First-principles data

CoLaBN (space group P4/nmm); r²SCAN; resistivity ρ at 300 K: 32 μΩ-cm
CuScGe (space group P4/nmm); GGA-PBEsol; resistivity ρ at 300 K: 20 μΩ-cm
InPt (space group P6/mmm); GGA-PBEsol; resistivity ρ at 300 K: 7 μΩ-cm
half-Heusler AuLiSb; r²SCAN; resistivity ρ at 300 K: 12 μΩ-cm
Ga3Zr (space group I4/mmm); r²SCAN; resistivity ρ at 300 K: 14 μΩ-cm
Y2PSe (space group R-3m); r²SCAN; resistivity ρ at 300 K: 18 μΩ-cm
Ru2BaSb2 (space group I4/mmm); r²SCAN; resistivity ρ at 300 K: 34 μΩ-cm
Sc2PbTe (space group P-6m2); GGA-PBEsol; resistivity ρ at 300 K: 53 μΩ-cm
Pt2Li3 (space group R-3m); r²SCAN; resistivity ρ at 300 K: 5 μΩ-cm
TcSi (space group P2_13); r²SCAN; resistivity ρ at 300 K: 68 μΩ-cm
AlNb4GeC2 (space group P-6m2); r²SCAN; resistivity ρ at 300 K: 20 μΩ-cm
Sc3BSb (space group Pm-3m); r²SCAN; resistivity ρ at 300 K: 37 μΩ-cm
ThSi2 (space group P6/mmm); GGA-PBEsol; resistivity ρ at 300 K: 13 μΩ-cm
Au2Li (space group Immm); GGA-PBEsol; resistivity ρ at 300 K: 4 μΩ-cm
LiB (space group P6_3/mmc); GGA-PBEsol; resistivity ρ at 300 K: 13 μΩ-cm
BaAcSb (space group I4/mmm); GGA-PBEsol; resistivity ρ at 300 K: 97 μΩ-cm